- cubic BAs (F-43m), Sb on B's site, neutral: DFT (r2SCAN) (remark: rough, as its electronic state depends on the k-points; rough, as an atom is too loosely held to be harmonic) radial force constant of the shortest Sb–As pair 11.8 eV/Å², k_stretch(Sb–As) for the 2nd–4th closest As atoms to Sb 9.0 eV/Å²